With optB88-vdW, we obtain for Mg4ZnCd3In4 (P-43m, #215) (remark: doubtful: it includes the strain energy of another functional's geometry) an excess enthalpy over a mechanical mixture of F-43m MgZnIn and F-43m MgCdIn of -1.267 meV per atom.